Calculated properties

(2×2) phase of fcc-site O on Ir(111) at 1/4 ML coverage, F atom (bonded to B, and to Ir of the surface) of intact adsorbed BF3, adsorbate coverage of 0.98 per nm² by RPBE ΔSCF on r2SCAN+rVV10 geometries (remark: its lab check passed, but had no case like this; a bond of the surface opens) → Fermi-referenced F 1s XPS binding energy calibrated to a single measured peak 684.34 eV
polar orthorhombic ZrO2 (space group Pca2₁), single-domain (011) epitaxial film at +1% in-plane biaxial strain, 1 ∥ long axis, 3 ∥ polarization defined relative to the fluorite phase by LDA (remark: not checked against measurements) → piezoelectric coefficient e33 -1.77 C/m², piezoelectric coefficient e31 -1.55 C/m², piezoelectric coefficient e32 -1.84 C/m², piezoelectric coefficient e15 -0.28 C/m², piezoelectric coefficient e24 0.73 C/m²
tetragonal CuAl2 (space group I4/mcm), Rh_Al center, rich limits from the elemental reference phases or the onset of spontaneous vacancy formation, neglecting secondary compound phases by RPBE on r2SCAN geometries (remark: not checked against measurements) → solution energy of Rh under Cu-rich conditions, relative to bulk Rh -0.75 eV, solution energy of Rh under Al-rich conditions, relative to bulk Rh -0.52 eV
the reaction CHCCHCHCC* → CHCCH* + CHCC* on Si-terminated IrSi(011) (axes b < a < c) by rev-vdW-DF2 (remark: not checked against measurements) → ΔE_rxn (species adsorbed separately) 0.77 eV
gaseous Ti(OtBu), name: (tert-butoxo)titanium by binary-encounter-Bethe (BEB) theory on Hartree-Fock orbitals with an ωB97M-V threshold (remark: not checked against measurements; Hartree-Fock's electronic state may differ from DFT's; a ground state's spin is unsure) → total electron impact ionisation cross-section at 8 eV 0.973 Å², total electron impact ionisation cross-section at 10 eV 1.90 Å², total electron impact ionisation cross-section at 12 eV 2.63 Å², total electron impact ionisation cross-section at 15 eV 4.07 Å², total electron impact ionisation cross-section at 20 eV 7.35 Å², total electron impact ionisation cross-section at 30 eV 12.0 Å²
InP, Sc_In center, zero net charge by r2SCAN + T-matrix and Boltzmann transport (remark: this method missed its lab check) → critical defect density n_c for a 10% loss of lattice thermal conductivity (LTC) at 300 K 5.1e+18 per cm³, critical defect density n_c for a 50% loss of lattice thermal conductivity (LTC) at 300 K 6.8e+19 per cm³
amorphous InGaZnO_x (In/Ga/Zn molar ratio 1/3/2), Ga atom (bonded to 4 O; 3.93 Å from the defect) at an O vacancy holding two H (charge +2; as one H on metal and a hydroxyl; the missing O was bonded to 2 Ga and 1 Zn; nearest metals Ga at 1.7 Å, Zn at 1.9 Å, Ga at 2.5 Å, Ga at 3.1 Å and In at 3.5 Å) by LAK on r2SCAN geometries (remark: such values missed their lab check; a learned potential made the glass) → ⁷¹Ga quadrupole coupling C_Q (eQV_zz/h) 16.5 MHz
transformation of SiHF2(GeH3) plus H2O into SiF2(OH)(GeH3) plus H2 under aqueous conditions, undissociated species, c = 1 mol/L, pure H2O as implicit solvent only by ωB97M-V/SMD//B3LYP-D4 (remark: checked against only a few measurements) → Δ_rG(25 °C) -95.1 kJ/mol, reaction electronic energy -82.9 kJ/mol
CH2C(CH)N adsorbed on the Mo (111) facet by rev-vdW-DF2 → net charge of the adsorbed species by Bader analysis -1.89 e, work function change upon adsorption at one adsorbate per 1.2 nm² -0.24 eV, harmonic ν_max of the adsorbate 3003 1/cm
free-standing monolayer 1H-MoS2 with one Re_Mo substitutional defect and one adsorbed Ag atom, adatom at its adsorption site, supercell with 81 sheet atoms by r2SCAN+rVV10 → HOMO energy referenced to vacuum at the atom-bearing face -4.40 eV, lowest unoccupied eigenvalue aligned to the electrostatic vacuum potential on the atom's side -4.19 eV
3R-MoS2 (space group R3m), Ge on Mo's site by DD-RSH-CAM → d_min(Ge–S), q = 0 2.40 Å, Ge displacement from the ideal lattice site, charge state 0 0.01 Å
gas-phase electron-impact dissociative ionization e + InFCl2 → InFCl⁺ + Cl + 2e by ωB97M-V//ωB97X-D3(BJ) (remark: not checked against measurements) → E_th (thermochemical, 0 K) 12.15 eV
amorphous In-Ga-Zn oxide (In:Ga:Zn = 3:1:1), Zn atom (neighbours O at 1.97, 2.00, 2.10 and 2.18 Å; H at 1.70 Å; nearest metal In at 3.16 Å; 1.7 Å from the defect) at interstitial H (charge 0; as H on metal; nearest metals Zn at 1.7 Å, Zn at 2.0 Å, In at 2.9 Å, In at 3.0 Å and In at 3.2 Å) by LAK on r2SCAN geometries (remark: a learned potential made the glass; the structure isn't a minimum in HSE06; the isotropic part lacks core polarization; this form is never the stable one in HSE06) → Fermi contact term a_iso for ⁶⁷Zn 13.1 MHz, smallest-magnitude principal value of the ⁶⁷Zn hyperfine tensor -2.7 MHz, ⁶⁷Zn hyperfine coupling A_yy (intermediate-magnitude principal value) 6.8 MHz, ⁶⁷Zn HFC tensor principal value of greatest magnitude 35.2 MHz
one Ga adatom on free-standing graphene containing a V3 triple vacancy by RPBE on r2SCAN+rVV10 geometries (remark: not checked against measurements; the path didn't fully converge; leaving the opening costs more) → trans-sheet penetration energy barrier measured from the deepest adsorption or binding site 1.40 eV
hydroxylated bixbyite-phase In2O3(111) with 3.4 × 10¹⁴ bridging OH per cm², band of the bend of OH bonded to Hf and In (the higher in wavenumber of 2 such; one mode per cell) at the reacting site after the step O-H* + HfCl4 → O-HfCl3* + HCl, 1.8 nm² surface cell by r2SCAN+rVV10 (remark: not checked against measurements; the product may have lower forms) → IR intensity per cell from the dynamic dipole normal to the surface 74 km/mol
GaAs(100)-(2×2), ending in As dimers with one H each, etch step *AsH + HBr(g) → Br (on 2 Ga) + *AsH-H (HBr splitting its H-Br bond), 1.28 nm² supercell by transition-state theory on r2SCAN+rVV10 (remark: not checked against measurements) → log10 of the pseudo-first-order rate constant in s⁻¹ per free site, from the gas at 1 Torr and 25 °C -2.9, log10 of the pseudo-first-order rate constant in s⁻¹ per free site, from the gas at 1 Torr and 250 °C -0.4, log10 of the pseudo-first-order rate constant in s⁻¹ per free site, from the gas at 1 Torr and 600 °C 1.1, log10 k_ads→TS (s⁻¹) at 25 °C, adsorbed state as reactant 1.1, log10 k_ads→TS (s⁻¹) at 250 °C, adsorbed state as reactant 6.0, log10 k_ads→TS (s⁻¹) at 600 °C, adsorbed state as reactant 8.7